Computed values

We ran GAM on VSn2S4Se2 (Cm) (no spin) and found that its near-Fermi-level density of states (DOS, window half-width ≈ 0.4 eV) is 0.524 states/eV per atom.

When Ti2Pt3S3Se7 (P3m1) (at 1 GPa) is calculated with rev-vdW-DF2, the near-Fermi-level density of states (DOS, window half-width ≈ 0.4 eV) is 0.332 states/eV per atom.

When YIrAgAl5 (C2/m, #12) (uniaxial ε_[010] = +2%, ε_⊥ = 0) is calculated with HSE, the near-Fermi-level density of states (DOS, window half-width ≈ 0.4 eV) is 0.283 states/eV per atom, the total energy per atom referenced to zero strain is 3.757 meV atom⁻¹ and the stress along the uniaxial loading direction (positive for tension) is 3.132 GPa.

When Pb7SiC4 (P3m1, #156) (under 8 GPa pressure) is calculated with HSE, the near-Fermi-level density of states (DOS, window half-width ≈ 0.4 eV) is 0.262 states/eV per atom.

We ran HSE on La2SbSe (Fd-3m, #227) and found that its near-Fermi-level density of states (DOS, window half-width ≈ 0.4 eV) is 0.319 states/eV per atom.

When CrNi3Te4 (R3m, #160) (parallel magnetic moments) is calculated with DFT-LDA, the near-Fermi-level density of states (DOS, window half-width ≈ 0.4 eV) is 0.779 states/eV per atom, the electron spin polarization in an energy window around E_F is -10.29 % and the largest local magnetic moment (spin contribution) is 1.181 μB.

We ran rev-vdW-DF2 on PtSSe (P3m1) (at 6 GPa) and found that its near-Fermi-level density of states (DOS, window half-width ≈ 0.4 eV) is 0.265 states/eV per atom.

We ran GGA-PBEsol on NiAg (Pmma, #51) (spins antiparallel between neighbouring (100) planes) (remark: doubtful) and found that its near-Fermi-level density of states (DOS, window half-width ≈ 0.4 eV) is 1.518 states/eV per atom and its largest local magnetic moment (spin contribution) is 0.285 μB.